Formula & Case & Method & Remark & Result \\
\hline
hydroxylated m-HfO$_2$(-111) (2.3 terminal OH nm⁻², 2.3 bridging OH nm⁻²) & reaction O-H* + MoOCl4 → O-MoOCl3* + HCl (first ligand exchange), lateral cell area of 1.31 nm² & ωB97M-V//r2SCAN+rVV10 & r2SCAN+rVV10 missed its lab check on barriers; a lower path may exist & energy of the transition state above the separated reactants -0.96 eV; reverse activation barrier measured from the adsorbed final state 1.39 eV \\
a-SiO$_2$ with a surface OH coverage of 4.1 per nm² & reaction O-H* + HfCp(OMe)3 → O-Hf(C5H5)(OMe)2* + MeOH (HfCp(OMe)3 = (cyclopentadienyl)trimethoxohafnium) at a full inhibitor layer of acetic acid (bound by AcOH + OH* → C2H3O2* + H2O; 3.4 per nm²), slab cell with a surface area of 1.45 nm² & ωB97M-V//r2SCAN+rVV10 & not checked against measurements; one patch of a glass that a learned potential made; the slab has a lower form & saddle-point energy relative to the isolated reactants -0.44 eV; activation barrier from the adsorbed state 0.48 eV; ΔE$_{TS}$ = E$_{TS}$(with inhibitor) − E$_{TS}$(without inhibitor), best site on each surface 0.63 eV; ΔE, separated reactants → adsorbed products -0.78 eV; ΔE$_r$ for non-interacting reactants going to non-interacting products -0.40 eV \\
clean Ru(0001) surface & reaction Ru(tmm)(CO)3 → C7H5O3Ru* + H* (by C-H scission; Ru(tmm)(CO)3 = tricarbonyl(trimethylenemethane)ruthenium) at a full inhibitor layer of 1,2,4-triazole (bound by triazole → C2H3N3*; 3.8 per nm²), slab cell with a surface area of 1.57 nm² & rev-vdW-DF2//r2SCAN+rVV10 & not checked against measurements & saddle-point energy relative to the isolated reactants 0.69 eV; activation barrier from the adsorbed state 1.26 eV; ΔE$_{TS}$ = E$_{TS}$(with inhibitor) − E$_{TS}$(without inhibitor), best site on each surface 3.72 eV; ΔE, separated reactants → adsorbed products 0.01 eV \\
bare W(110) & reaction [S]* + Mo(NtBu)2(NMe2)2 → NMe2* + [S]Mo(NtBu)2(NMe2)* (Mo(NtBu)2(NMe2)2 = bis(tert-butylimido)bis(dimethylamido)molybdenum) at a full inhibitor layer of butanethiol (bound by BuSH → C4H9* + S* + ½ H2; 2.7 per nm²), 1.48 nm² cell & r2SCAN+rVV10 & not checked against measurements; an unconfirmed saddle & saddle-point energy relative to the isolated reactants 1.03 eV; activation barrier from the adsorbed state 1.91 eV \\
clean TiN(100) surface & reaction Ru(EtCp)(dmpd) → Ru(EtCp)* + dmpd* (Ru(EtCp)(dmpd) = (2,4-dimethylpentadienyl)(ethylcyclopentadienyl)ruthenium) at a full inhibitor layer of pyridine (bound by pyridine → C5H4N* + ½ H2; 4.5 per nm²), slab cell with a surface area of 1.78 nm² & rev-vdW-DF2//r2SCAN+rVV10 & not checked against measurements; from a constrained structure, not a true saddle; its electronic state is in doubt & saddle-point energy relative to the isolated reactants 8.67 eV; activation barrier from the adsorbed state 9.22 eV; ΔE$_{TS}$ = E$_{TS}$(with inhibitor) − E$_{TS}$(without inhibitor), best site on each surface 8.30 eV \\
NH$_2$/NH-terminated amorphous Si$_3$N$_4$ (4.3 NH$_2$/nm², 4.3 NH/nm²) & reaction N-H* + Hf(OtBu)4 → N-Hf(OtBu)3* + tBuOH (Hf(OtBu)4 = tetrakis(tert-butoxo)hafnium) at a full inhibitor layer of butanal (bound by butanal → C4H8O*; 0.9 per nm²), slab cell with a surface area of 1.16 nm² & optB88-vdW//r2SCAN+rVV10 & not checked against measurements; an unconfirmed saddle; its edge-sharing tetrahedra may be unusually reactive; one patch of a glass that a learned potential made; the slab has a lower form & saddle-point energy relative to the isolated reactants -1.10 eV; ΔE$_{TS}$ = E$_{TS}$(with inhibitor) − E$_{TS}$(without inhibitor), best site on each surface 0.01 eV \\
clean Mo(110) surface & reaction [O]* + Mo(NMe2)4 → NMe2* + [O]Mo(NMe2)3 (Mo(NMe2)4 = tetrakis(dimethylamido)molybdenum) at a full inhibitor layer of acetic acid (bound by AcOH → C2H3O* + O* + ½ H2; 3.9 per nm²), slab cell with a surface area of 1.54 nm² & optB88-vdW//r2SCAN+rVV10 & not checked against measurements; from a constrained structure, not a true saddle; the true top may be higher & saddle-point energy relative to the isolated reactants 0.21 eV \\
bare Cu(111) & reaction SiH3(NiPr2) → SiH2(NiPr2)* + H* (SiH3(NiPr2) = (diisopropylamino)silane) at a full inhibitor layer of aniline (bound by aniline → C6H6N* + ½ H2; 5.4 per nm²), less one molecule per cell,, 1.48 nm² cell & rev-vdW-DF2//r2SCAN+rVV10 & not checked against measurements; from a constrained structure, not a true saddle & saddle-point energy relative to the isolated reactants 1.98 eV; activation barrier from the adsorbed state 2.35 eV \\
a-Al$_2$O$_3$ with a surface OH coverage of 7.2 per nm² & reaction [C2H3O2]* + Mo(C6H6)2 → [C2H3O2]Mo(C6H6)* + C6H6 at a full inhibitor layer of acetic acid (bound by AcOH + OH* → C2H3O2* + H2O; 5.4 per nm²), less one molecule per cell,, slab cell with a surface area of 1.11 nm² & r2SCAN+rVV10 & not checked against measurements; a lower path may exist; a structure isn't fully relaxed; from a constrained structure, not a true saddle; one patch of a glass that a learned potential made; the constraint may raise the top; the reference layer relaxed to a lower form; the slab has a lower form; the true top may be higher & saddle-point energy relative to the isolated reactants 1.70 eV \\